compound & symmetry & method & formation energy from the elements [eV/atom] \\
\hline
C2H9GaN2 & Cc & r2SCAN+rVV10 & -0.07 \\